Calculated properties

When YTaAg$_{3}$Ga$_{3}$ (P$\bar{4}$m2, no. 115) (+1% biaxial strain in the (110) plane) is calculated with PBE (remark: doubtful), the N(E) within ~0.2 eV of E$_{F}$ is 0.511 states/eV per atom.